DFT-r2SCAN predicts that Sr2As2O3Se2 in C2/c has a ΔEf of -1.8 eV atom⁻¹.

DFT-HSE06 gives hexagonal K2W3Mo3Te6 in P-6 a theoretical minimum direct energy gap of 0.66 eV.

DFT-r2SCAN gives tetragonal Rh2Be3 in I4/mmm a cell volume per atom of 10 Å^3/atom.

G0W0@r²SCAN predicts that AlSeCl in Pnnm has a theoretical minimum direct gap minus fundamental gap from G0W0, excluding exciton binding of 0.07 eV.